{"formula": "bare zinc-blende ZnS(110)", "case": "surface Zn atom (bonded to 3 S, and to Br of the adsorbate; 0.1 Å below the adsorbate-free surface's top heavy atom) beside reacted HBr (split into Br (on Zn) and H (on S)), adsorbate coverage of 0.82 per nm²", "xc": "HSE06 ΔSCF on r²SCAN+rVV10 geometries", "remark": "its lab check passed, but had no case like this; other products may be lower", "core-level Zn 2p3/2 binding-energy shift (relative to the substrate's own line) [eV]": -0.50}
{"formula": "(0001)-oriented wurtzite-phase ZnO, surface-hydroxylated to 5.6 bridging OH groups/nm²", "case": "surface Zn atom (bonded to 4 O; 1.2 Å below the adsorbate-free surface's top heavy atom) beside intact adsorbed H2S, adsorbate coverage of 0.92 per nm²", "xc": "PBEsol ΔSCF on r²SCAN+rVV10 geometries", "remark": "its lab check passed, but had no case like this; the slab has an unscreened polarization field; the slab's own field lowers the top's lines by roughly 0.2 eV against the substrate's; at best metastable, as a reacted form is lower; a bond of the surface opens", "core-level Zn 2p3/2 binding-energy shift (relative to the substrate's own line) [eV]": -0.01}
{"formula": "bare, unpassivated (001) surface of the monoclinic polymorph of HfO2", "case": "Zn atom (bonded to 2 C, and to 2 O of the surface) of intact adsorbed ZnEt2, adsorbate coverage of 0.95 per nm²", "xc": "PBEsol ΔSCF on r²SCAN+rVV10 geometries", "remark": "not checked against measurements; the surface is metastable, as it has a lower form", "core-level Zn 2p3/2 binding-energy shift (relative to Zn bonded to 2 C in gaseous ZnEt2) [eV]": -1.56}